crystal	symmetry	functional	remark	TS energy for NH3 bond scission calculated with the r2SCAN meta-GGA [eV]
(01-12)-oriented ScTiC2 surface	R-3m	r2SCAN	on the ScTi side of (01−12), N next to Sc and Ti, H to Ti, at a higher saddle than the lowest, with the bond at 1.30 Å	-0.8